Crystal; System; Theory; Remark; Result
reaction H2O + GeF(OH)2(OSiH3) → SiH3(OH) + GeF(OH)3 in aqueous solution; in pure water, 1 M undissociated molecules, continuum solvation only; PBE0-D3(BJ)/SMD//B3LYP-D4; checked against only a few measurements; ΔG at 25 °C -3.7 kJ/mol
the aqueous reaction H2O + GaCl2(NH2)(H2O) → NH3 + GaCl2(OH)(H2O); undissociated molecules at 1 mol/L in pure water, no explicit solvent; PBE0-D3(BJ)/SMD//B3LYP-D4; checked against only a few measurements; ΔG at 25 °C 53.3 kJ/mol
aqueous-phase reaction between NH3 and W(O)2(OH)(OW(O)2(OH)) producing W(O)2(OH)(NH2) and W(O)2(OH)2; in pure water, 1 M undissociated molecules, continuum solvation only; LC-ωPBE-D3(BJ)/SMD//B3LYP-D4; checked against only a few measurements; ΔG at 25 °C 19.2 kJ/mol
the aqueous reaction H2O + In(OH)2(OIn(OH)2(H2O))(H2O) → In(OH)3(H2O) + In(OH)3(H2O); undissociated molecules at 1 mol/L in pure water, no explicit solvent; r2SCAN-D4/SMD//B3LYP-D4; checked against only a few measurements; ΔG at 25 °C 37.1 kJ/mol
aqueous reaction H2F2O2Si2 (SMILES F[Si]1(F)O[SiH2]O1) + H2O → SiF2(OH)(OSiH2OH); in pure water, 1 M undissociated molecules, continuum solvation only; DLPNO-CCSD(T)/CBS//B3LYP-D4 plus ωB97M-V/SMD solvation; checked against only a few measurements; ΔG at 25 °C -107.8 kJ/mol
reaction NH3 + Si(OH)3(SiH3) → Si(OH)3(NH2) + SiH4 in aqueous solution; in pure water, 1 M undissociated molecules, continuum solvation only; ωB97M-V/SMD//B3LYP-D4; checked against only a few measurements; "ΔG at 25 °C -85.2 kJ/mol; electronic energy change of the reaction -79.1 kJ/mol"
reaction H2O + GeF3(GeH3) → GeH4 + GeF3(OH) in aqueous solution; in pure water, 1 M undissociated molecules, continuum solvation only; ωB97M-V/C-PCM//B3LYP-D4; checked against only a few measurements; ΔG at 25 °C 16.8 kJ/mol
reaction HF + Zr(OH)3(OZrF3) → ZrF4 + Zr(OH)4 in aqueous solution; in pure water, 1 M undissociated molecules, continuum solvation only; ωB97M-V/SMD//B3LYP-D4; "checked against only a few measurements; the continuum hydrates HF too weakly"; "ΔG at 25 °C -32.4 kJ/mol; electronic energy change of the reaction -16.4 kJ/mol"